Simulation summary

With HISS+SOC, we obtain for a (110)-oriented RuOsTe₄ surface (#10) (film thickness 6.4 Å) a vacuum work function of 4.63 eV. With PBEsol, we obtain for AgAu₇Sn₈Sb₈ (#1) a volume per atom of 24.8 Å^3/atom. Calculations on MgS (Cmc21) with TASK yield a me* of 0.32 mₑ. With HSE06, we obtain for Sb at the Se position (SbSe) (next to 1 Cd and 3 Hg) in Cd₂HgSSe₂ (#156) (1 of 8 replaced) a calculated gap between the highest occupied and lowest unoccupied levels of 0.000 eV. With PBEsol, we obtain for a (100)-oriented CdHgOSe surface (#29) (film thickness 6.7 Å) an ionisation energy of 5.52 eV. Calculations on a (112̄0)-oriented Sc₄IrCoNi₂ surface (#166) (film thickness 6.6 Å) with PBEsol yield a surface energy σ of 1.71 J/m^2. With LDA, we obtain for a (110)-oriented Ca₃Zn₂Si₄ surface (#12) (film thickness 7.7 Å) an electronic density of states near the Fermi level (within about 0.2 eV) of 0.308 states/eV per atom. With HSE06, we obtain for NaIrS₂ (#164) a calculated min. direct gap of 2.417 eV. Calculations on the (100) surface of LaRhGa (P4/nmm) (8.6 Å film) with r2SCAN yield a calculated bandgap of 0.00 eV. With PBEsol, we obtain for Ti₄Cu₅Ag₇ (#215) (remark: doubtful: the cell and its end members may not have kept one structure) a formation energy referenced to the Fm3̄m phases of TiCu₃ and TiAg₃ of 71.92 meV/atom. Calculations on Fe₃Ir₈ (#12) with PET-OMat-S (machine-learned potential) yield an arithmetic mean of the Voigt and Reuss shear moduli of 192.5 GPa, a Young's modulus (Voigt–Reuss–Hill average) of 459.0 GPa, a νH of 0.192, a polycrystalline P-wave velocity of 5.140 km s⁻¹, a transverse sound velocity vt of the polycrystalline aggregate of 3.173 km s⁻¹ and a Debye temperature from elastic constants of 438.0 K. With PBEsol, we obtain for TaRuO₄ (#109) an electronic density of states near the Fermi level (within about 0.4 eV) of 0.368 states/eV per atom, a degree of spin polarisation around EF of -0.78 % and a largest atomic spin magnetic moment of 0.416 μB. With r2SCAN+D3(BJ), we obtain for ordered HfSe₁.₅Te₀.₅ (#10) an a-axis lattice constant of 6.579 Å, a cell parameter along the b axis of 3.795 Å and a length of lattice vector c of 12.88 Å. Calculations on a neutral vacancy on the Li sublattice (VLi) in LiSb₃O₈ (#14) (pure-element reservoirs, 48-atom supercell) with MACE-MPA-0 (machine-learned potential) yield a formation energy E_f of 5.28 eV. With mBEEF, we obtain for Sn at the Si position (SnSi) (site 6 of 7) in Si₇C₃Ge₄ (#1) (1 of 14 replaced) (remark: doubtful: it includes the strain energy of another functional's geometry) a ΔE_sub of 0.57 eV. Calculations on Ta at the W position (TaW) (next to 2 Mo, 1 Nb and 5 W) in NbW₄Mo (#12) (1 of 24 replaced) with PBEsol (remark: doubtful) yield an electronic density of states near the Fermi level (within about 0.4 eV) of 0.457 states/eV per atom.